Computed values

- YAgS2(001) in P-42_1m, film thickness 8.2 Å: optB86b-vdW ionization energy 5.66 eV